DFT results

When fcc Cu(111) on top of orthorhombic Ca3GeO(121) is calculated with r2SCAN+rVV10 with HSE06 band edges (remark: this method failed a lab check: a barrier's change between two metals on one substrate), the electron injection barrier is 0.980 eV and the hole injection barrier is -0.370 eV.

When Heusler ScCu2In (Fm-3m) (partner: Al(001), face: (1 1 0)) is calculated with a learned potential, on a structure that it relaxed and DFT didn't, the Wad on Al(001) (MLIP energies and geometry, not DFT-relaxed) is 2.45 J/m².

We ran r2SCAN with HSE06 band edges on Al on AlSb(001) (remark: this method failed a lab check: a barrier's change between two contacts on one III–V crystal; this method failed a lab check: a barrier's change between two nitrides or other such compounds on Si or Ge) and found that its electron injection barrier is 0.953 eV and its hole injection barrier is 0.618 eV.

We ran r2SCAN+rVV10 with HSE06 band edges on cubic ZrO2(110) with a monoclinic Nb2O5(100) overlayer and found that its VBO (Nb2O5 − ZrO2) is 0.0397 eV and its CBO (Nb2O5 − ZrO2) is -0.849 eV.

When Pnma Ru2Si(010) on Fm-3m Cu(110), fit 2 is calculated with r2SCAN+rVV10, the work per unit area to separate the interface into two free surfaces is 3.38 J/m², the shortest interfacial contact distance is 2.35 Å and the work function of Ru2Si minus that of Cu is 0.386 eV.

We ran r2SCAN+rVV10 on hexagonal NbB2(11-20) on orthorhombic Hf3AlN(021) and found that its work per unit area to separate the interface into two free surfaces is 4.78 J/m², its shortest interfacial contact distance is 2.31 Å and its work function of NbB2 minus that of Hf3AlN is 0.461 eV.

We ran r2SCAN+rVV10 on hexagonal AuSn(10-10) on hexagonal MoS2(0001) (remark: this method failed a lab check: work of separation) and found that its work per unit area to separate the interface into two free surfaces is 0.392 J/m².

When the MoTe2/PbBi2Te4 vdW heterojunction is calculated with HSE06 with r2SCAN's spin-orbit shift (remark: unreliable, as it has next to no gap), the calculated energy gap of MoTe2 is 1.37 eV.